Formula  Symmetry  System  Functional  Remark  Calculated bandgap energy [eV]
Fe2Co2Ge  #166  (0001) facet, thickness t = 8.2 Å  HSE  -  0.0
ZrTi2Se6  #12  -  HSE06+D3(BJ)  doubtful  0.2
FrCdP  #129  (101) facet, thickness t = 8.0 Å  N12-SX  -  0.7
SrPdIn  #62  (001) facet, thickness t = 4.2 Å  GGA-PBEsol  -  0.0